DFT results

formula	symmetry	case	theory	remark	surface energy σ [J m-2]
epsilon-FeSi-type nickel monosilicide	-	(0 0 1) surface, film thickness 6.7 Å	DFT-LDA	doubtful: it includes the strain energy of another functional's geometry	1.40
monoclinic TaW2Si6	C2/m	(1 0 0) surface, film thickness 15.8 Å	DFT (r2SCAN)	-	2.43
trigonal Sc2GaN3	P-3m1	(10-10) surface, film thickness 8.1 Å	DFT (PBEsol)	-	2.87
tetragonal lanthanum silver oxysulfide	P4/nmm	(1 0 0) surface, film thickness 16.4 Å	DFT (PBEsol)	doubtful: it includes the strain energy of another functional's geometry	1.05
HInO2	Pmn21	(100) surface, 13.3 Å film	r2SCAN+rVV10	-	1.57
hexagonal AuAg	P-6m2	(11-20) surface, film thickness 7.3 Å	DFT (PBE)	-	0.88
NbTaC2	P4/mmm	(110) surface, 8.9 Å film	DFT (PBEsol)	-	1.79
orthorhombic ordered Ta0.5Nb0.5Sb	Imm2	(0 1 0) surface, film thickness 9.3 Å	DFT (PBE)	doubtful: it includes the strain energy of another functional's geometry	1.63